HISS run on interstitial H near the interface of amorphous ZrO2 on amorphous Al2O3, 1.6 Å into the amorphous ZrO2 from interface 2, bonded to 1 O at charge +1, bonded to 2 Zr at charge -1 (remark: one site in one model; shallow levels aren't counted; its depth differs with its charge) finished: stable charge state q at EF = EV (amorphous ZrO2) = 1 e, stable charge state with the Fermi level at the conduction band minimum of a-ZrO2 = -1 e